## ZnCoO$_2$ (space group No. 8)
GGA-PBEsol results
net magnetic moment μ: 0.75 μB per atom

## CdMgTe$_2$ (space group No. 115)
WC results
remark: doubtful: it includes the strain energy of another functional's geometry
E − E(R3m): 1.35 meV per atom

## Sr3MgNb2O9 (space group P-3m1), +1% uniaxial strain along [11-20], other dimensions held
RPBE results
electron effective mass m*: 0.70 m₀

## SnSiO$_4$ (space group No. 187)
r²SCAN results
crystal density: 2.626 g/cm^3
mean nearest-neighbour (NN) spacing: 1.681 Å
length of lattice vector a: 5.735 Å
cell parameter along the c axis: 9.359 Å
average distance from the Sn site to its 4 nearest neighbors: 1.904 Å